DFT results

With G0W0 with the Bethe-Salpeter equation (from r2SCAN), we obtain for PbI2 (R3m) an energy of the lowest direct exciton by G0W0 and the Bethe-Salpeter equation of 3.50 eV and a calculated binding energy of the exciton that the optical gap counts of 0.24 eV. Calculations on MgHgO2 (R-3m) with G0W0 with the Bethe-Salpeter equation (from r2SCAN) yield an energy of the lowest direct exciton by G0W0 and the Bethe-Salpeter equation of 3.60 eV and a calculated binding energy of the exciton that the optical gap counts of 0.41 eV. Calculations on Li₂BeSiO₄ (Pc, no. 7) with G0W0 with the Bethe-Salpeter equation (from r2SCAN) yield an energy of the lowest direct exciton by G0W0 and the Bethe-Salpeter equation of 8.99 eV and a calculated binding energy of the exciton that the optical gap counts of 1.09 eV. Calculations on fluorite-type BaBr₂ with G0W0 with the Bethe-Salpeter equation (from r2SCAN) yield an energy of the lowest direct exciton by G0W0 and the Bethe-Salpeter equation of 6.57 eV and a calculated binding energy of the exciton that the optical gap counts of 0.72 eV.